First-principles data

Within DFT (r2SCAN), asymmetric Σ75 boundary between bcc Mo grains with (3 4̄ 0) and (2 1̄1 10) boundary planes, misorientation 52.2°, with an interstitial O atom (ML-potential energy ranking 1 of 142 (1 = lowest energy), solute loading 0.67 atoms per nm²) (remark: not checked against measurements) is found to have a solute segregation energy with respect to the most stable solute site in bulk Mo (negative for attraction) of -2.89 eV.